Computed values

[BLYP] HfMo2N (Cmmm), on the lattice of HfTi2N: calculated band gap = 0.00 eV